Calculated properties

HSE06@PBE gives a free-standing 2D crystal of In2GaSe3 an ionization potential (IP) of 6.3 eV.

DFT (PBE) predicts that hexagonal Rh3Co2Ru7 (#189) (remark: doubtful: it includes the strain energy of another functional's geometry) has an alloy formation enthalpy from the P-6m2 parent compounds RhCo3 and RhRu3 of 56.17 meV/atom.

PBE+D3 gives a neutral Zn-on-Mg antisite in trigonal Mg2ZnO3 (#164) (24-atom supercell, referenced to the pure elements) (remark: doubtful: it includes the strain energy of another functional's geometry) an energy of formation of 2.8 eV.

DFT (LDA) gives SnGeSe2 (Pmc21) a heat of formation of -0.3 eV per atom.

HSE06@PBE predicts that a trigonal Te(0001) slab (6.0 Å thin film) has an ionization potential (IP) of 5.8 eV. As measured, Te (P3121) has an ionisation energy of 4.9 eV (sum of gap and electron affinity).

PW91 gives the (010) surface of GaAl2P3 (Imm2) (17.4 Å film) a surface formation energy of 0.9 J m-2.

DFT (PBE) gives wurtzite BeTe (#186) a heat of formation of -0.4 eV per atom.

PET-MAD-S 1.6 (machine-learned potential) gives monoclinic Na3Li3Cl4Br2 (#12) a volume per atom of 21 Å³/atom.

MACE-MPA-0 (machine-learned potential) predicts that tetragonal IrNiCuAl3 (#99) has a heat of formation of -0.6 eV per atom.

DFT (PBEsol) predicts that monoclinic Si2Ge (#6) has an average DOS within approximately ±0.4 eV of the Fermi level of 0.313 states/eV per atom.

MACE-MPA-0 (machine-learned potential) predicts that rhombohedral ordered TiAl0.5Ga0.5O3 (#146) has a volume per atom of 10 Å³/atom.

DFT (r2SCAN) predicts that tetragonal CdCu2 (#141) has a calculated bandgap of 0.0 eV.

DFT (PBEsol) gives a cubic TiCo(1 1 0) slab (#221) (6.2 Å thin film) an average nearest-neighbor distance of 2.462 Å, a slab thickness between the outermost nuclei of 4.262 Å and a closest atom–atom distance of 2.369 Å.

DFT (r2SCAN) predicts that rhombohedral Ta4WC5 (#166) has an average DOS within approximately ±0.4 eV of the Fermi level of 0.334 states/eV per atom.

DFT (PBEsol) gives a rhombohedral LaY(11-20) slab (#160) (5.5 Å thin film) an electron work function of 2.1 eV.

PET-MAD-S 1.6 (machine-learned potential) predicts that trigonal SnSi5C6 (#156) has a G_VRH of 151.2 GPa, an isotropic Young's modulus in the Voigt–Reuss–Hill (VRH) scheme of 360.3 GPa, a stiffness matrix element C11 of 426.2 GPa, a stiffness matrix element C12 of 92.06 GPa, a stiffness matrix element C13 of 58.10 GPa and a stiffness matrix element C33 of 482.5 GPa.

HSE06@PBE gives the (0001) surface of K3Sb (P63/mmc) (16.0 Å film) an ionization potential (IP) of 2.7 eV. In the lab, K3Sb (phase not stated) shows an ionisation energy of 2.6 eV (film, effective photoemission threshold of photocathode).

GLLB-SC predicts that monoclinic ordered GeS0.75Se1.25 (#5) (remark: doubtful) has a reciprocal of the direction-averaged inverse hole effective mass of 0.715 m_0.

SevenNet-0+D3(BJ) (machine-learned potential) gives a neutral N-site vacancy in 2H-AlN (N-rich limit, 36-atom supercell) an energy of formation of 6.1 eV.

DFT (LDA) gives triclinic TiBrCl3 (#1) a volume per atom of 23 Å³/atom.

RPBE gives a tetragonal Ga3NSb2(1 0 0) slab (#119) (3.9 Å thin film) a calculated bandgap of 0.0 eV.

PET-MAD-S 1.6 (machine-learned potential) predicts that a Cd-for-Sn substitution (site 1 of 2) in monoclinic Ag5HgSn2 (#6) (1-in-8 replacement) has a substitution energy E_sub of -0.4 eV.

DFT (PBE) predicts that a neutral Ta-site vacancy in orthorhombic TiTaAgAl3 (#38) (36-atom supercell, referenced to the pure elements) has an energy of formation of 0.8 eV.

r2SCAN+rVV10 predicts that a free-standing 2D crystal of rhombohedral ordered AlTe0.5Se0.5 (#160) (3-layer stack) (remark: doubtful) has an electron affinity of 3.7 eV.

RPBE gives neutral interstitial Cu in trigonal GaAs (#156) (Ga-rich limit, 36-atom supercell) (remark: doubtful: it includes the strain energy of another functional's geometry) an energy of formation of 1.7 eV.

r2SCAN+D3(BJ) predicts that a sheet of In3GaSe3S (Cm) (1 layer) has an average nearest-neighbor distance of 2.536 Å, a vertical distance between the top and bottom atoms of 5.358 Å, a cell length a of 3.893 Å and a lattice parameter b of 6.774 Å.

DFT (LDA) gives monoclinic TiNb2Al9 (#12) an average DOS within approximately ±0.4 eV of the Fermi level of 0.271 states/eV per atom.

DFT (LDA) gives a Ca-for-Li substitution (next to 4 Bi and 4 Li) in cubic Li3Bi (1-in-24 replacement) (remark: doubtful) a total spin magnetic moment of the cell of 0.000 Bohr magnetons and a maximum atom-resolved spin moment of 0.000 Bohr magnetons.

PBE+D3 gives a C-for-N substitution in willemite-II Si3N4 (1-in-16 replacement) a calculated largest eigenvalue gap in the neighborhood of the Fermi level of 2.439 eV and a calculated gap between the highest occupied and lowest unoccupied levels of 0.883 eV. Experimentally, undoped Si3N4 (amorphous) has a band gap of 5.0 eV (298 K).

DFT (PBE) gives a fcc Fe(0 0 1) slab (7.0 Å thin film) (remark: not the ground state; doubtful) a density of states at the Fermi level of 0.941 states/eV per atom and a degree of spin polarisation around EF of -29.99 %.

PBE+D3(BJ) gives ZrTiS2Se2 (P-3m1) an average DOS within approximately ±0.4 eV of the Fermi level of 0.204 states/eV per atom, a G_VRH of 28.86 GPa, an isotropic Young's modulus in the Voigt–Reuss–Hill (VRH) scheme of 69.41 GPa, a stiffness matrix element C11 of 122.3 GPa, a stiffness matrix element C12 of 24.23 GPa and a stiffness matrix element C13 of 10.59 GPa.

PET-OMat-S (machine-learned potential) gives Zr substituting for W in W2MoSi6 (Fmmm) (1 in 6) a substitution energy E_sub of 0.3 eV.